According to HSE06 on r2SCAN geometries, an extra La atom in amorphous Si2N2O (mean over cells' lowest sites) (remark: not checked against measurements; a learned potential made the glass; the guest binds to a flaw of the glass in some cells) has a transition level above valence band (+3/+1) of 1.31 eV.

At the r2SCAN+rVV10 level, a Sn atom (in C8H25N4Sn; bonded to 4 N, and to O of the surface) of reacted Sn(NMe2)4 (turned into C8H25N4Sn (with H from the slab, on Ga and O)) on amorphous InGaZnO₄ with a surface OH density of 6.9 nm⁻² (0.86 nm⁻² coverage) (remark: one small patch, and a learned potential made the glass; the surface is metastable, as it has a lower form; other products may be lower) shows a shortest bond length Sn-N of 2.03 Å, a longest bond length Sn-N of 2.22 Å, a bond length Sn-O (to the surface) of 2.10 Å and a height above the adsorbate-free surface's top heavy atom of 1.2 Å.

According to rev-vdW-DF2, CN on β-Mo₂N(001) with both Mo and N atoms in the terminating layer has a shortest bond from adsorbate C to surface Mo of 2.16 Å, a shortest bond from adsorbate N to surface Mo of 2.14 Å and a C-N bond length within the adsorbate of 1.29 Å.

According to DFT (r2SCAN), the I2 stacking fault on (0001) in a random wurtzite Ga0.75Al0.25N alloy (segregation not included) (remark: this method missed its lab check) has a fault energy of 70.1 mJ/m².

At the RPBE on rescaled r2SCAN geometries level, an unsupported (111) film with a thickness of 1.1 nm, made of cubic titanium mononitride (space group Fm-3m, No. 225) (9-atomic-layer slab with two Ti-terminated surfaces) (remark: not checked against measurements) shows an excess energy over the bulk crystal (0 K, surplus atoms referred to Ti metal) of 0.175 eV/atom and an excess energy per nominal surface area (0 K, surplus atoms referred to Ti metal) of 1.60 J/m².

At the r2SCAN+rVV10 level, the reaction Mo(C6H6)2 → Mo(C6H6)* + C6H6 at a full inhibitor layer of acetic acid (bound by AcOH + OH* → C2H3O2* + H2O; 5.4 per nm²), less one molecule per cell, on OH-terminated amorphous Al₂O₃ (7.2 OH nm⁻²) (1.11 nm² supercell) (remark: an unconfirmed saddle; one patch of a glass that a learned potential made; the reference layer relaxed to a lower form; the slab has a lower form) shows a Bader charge of the reacting O atom at the transition state of -1.50 e and a Bader charge of the reacting Mo atom at the transition state of 1.17 e.

According to transition-state theory on optB88-vdW//r2SCAN+rVV10, the reaction H2 → H* + H* (on the surface's metal atoms) on Cu(100), with half a layer of Cl in fourfold hollows (c(2×2)) (1.01 nm² cell, gas at 10 Pa) (remark: r2SCAN+rVV10 missed its lab check on barriers; assumes that the H is carried off; with estimated vibrations) has a log10 of the net rate per site in s⁻¹, ignoring competing reactions (150 °C) of -17.9, a log10 of the net rate per site in s⁻¹, ignoring competing reactions (250 °C) of -13.9, a log10 of the net rate per site in s⁻¹, ignoring competing reactions (350 °C) of -11.3 and a log10 of the net rate per site in s⁻¹, ignoring competing reactions (450 °C) of -9.3.

At the B2GP-PLYP-D3(BJ)//ωB97X-D3(BJ) level, the gas-phase ion-pair formation e⁻ + MnMe → Mn⁺ + CH3⁻ + e⁻ (remark: not checked against measurements; a ground state's spin is unsure) shows a thermochemical threshold energy at 0 K of 8.63 eV.

According to LAK ΔSCF on r2SCAN geometries, an O atom (bonded to 4 Hf at 2.12 to 2.24 Å; 4.3 Å into the monoclinic HfO2(010) from the electrode's outer plane) in a stack of m-HfO₂(010) between two Mo(110) contacts (5.6 extra O/nm²) (remark: atoms' shifts narrowly missed their lab check; one small model of the interface; the shift's zero is unsure by a few tenths of an eV) has a core-level O 1s binding-energy shift (relative to the mean line 3 to 5.5 Å from the metal in the monoclinic HfO2(010)) of 0.06 eV.

At the DFT (r2SCAN) level, AlN (wurtzite), Sc content 16.7% of all cation sites, adjacent basal planes filled in turn by Sc (mechanically free, Al₄₀Sc₈N₄₈ cell, homogeneous polarity inversion along the layered hexagonal pathway) (remark: the same calculation in r2SCAN+rVV10 missed its lab check; real films switch at far lower fields) shows an intrinsic coercive field from the path's steepest slope (forward) of 24.9 MV/cm and an intrinsic coercive field from the path's steepest slope (backward) of 24.9 MV/cm.

According to rev-vdW-DF2, the dissociation of adsorbed MoO₂ into adsorbed MoO and O on Mo(321) has a Mo-O distance in the transition state (breaking bond) of 2.34 Å, a magnitude of the transition state's imaginary frequency (rigid slab) of 156 cm-1, a net Bader charge on the adsorbate in the transition state of -1.66 e and a zero-point correction to the forward barrier of -0.03 eV.

At the PBE0-D3(BJ) level, the gas-phase reaction In(NH2)2(NMe2) → In(NH2)2 + NMe2 shows a In-N distance to the leaving ligand in the reactant of 2.014 Å, a total Wiberg-Mayer bond order to the leaving ligand of 0.86, a relaxed force constant of the bond that breaks of 292 N/m, a Bader charge on the leaving ligand in the reactant of -0.54 e and an electronic dissociation energy to unrelaxed fragments of 240 kJ/mol.